## B2 ScMg (Pm-3m)
DFT (r2SCAN) results
average Bader volume of Sc: 18.4 Å3
average Bader volume of Mg: 28.2 Å3

## tetragonal SrMg9Au2 (I4_1/amd)
DFT (r2SCAN) results
average Bader volume of Sr: 23.5 Å3
average Bader volume of Mg: 13.7 Å3
average Bader volume of Au: 59.5 Å3

## monoclinic C8H4CaO4 (P2_1/c)
r²SCAN+rVV10 results
average Bader volume of Ca: 11.4 Å3
average Bader volume of H: 7.2 Å3
average Bader volume of C: 9.8 Å3
average Bader volume of O: 15.3 Å3

## hexagonal YScIn (P6_3/mmc)
DFT (r2SCAN) results
average Bader volume of Y: 19.7 Å3
average Bader volume of Sc: 15.3 Å3
average Bader volume of In: 42.2 Å3